Computed values

LaCo₂Al₃ (Cmcm) / r2SCAN / crystal density: 5.50 g/cm³ / formation energy with respect to competing phases: 56 meV/atom / cohesive energy (E_coh): 4.48 eV per atom / density of states at the Fermi level: 0.35 per eV per atom
Mg5FeO6 (C2/m) / r²SCAN+U / crystal density: 4.00 g/cm³ / formation energy with respect to competing phases: 11 meV/atom
Ba₃O₂Te (Immm) / r²SCAN+rVV10 / crystal density: 5.57 g/cm³ / cohesive energy (E_coh): 5.06 eV per atom
Fe₂AlB₂ (Pbam) / r2SCAN / crystal density: 5.96 g/cm³ / formation energy with respect to competing phases: -61 meV/atom / cohesive energy (E_coh): 5.37 eV per atom / density of states at the Fermi level: 0.12 per eV per atom
Zr₂IrAu₂Zn (Amm2) / LDA / crystal density: 13.53 g/cm³ / formation energy with respect to competing phases: 68 meV/atom / density of states at the Fermi level: 0.29 per eV per atom
Sr₃Ge₄Se (I4/mcm) / r2SCAN / crystal density: 4.80 g/cm³ / formation energy with respect to competing phases: -4 meV/atom / cohesive energy (E_coh): 3.95 eV per atom
MnVO₄ (I4₁md) / r²SCAN+U / crystal density: 4.91 g/cm³
Ba₇CuAl₁₇Se₃₂ (P1) / r2SCAN / crystal density: 4.07 g/cm³ / formation energy with respect to competing phases: 35 meV/atom / cohesive energy (E_coh): 4.21 eV per atom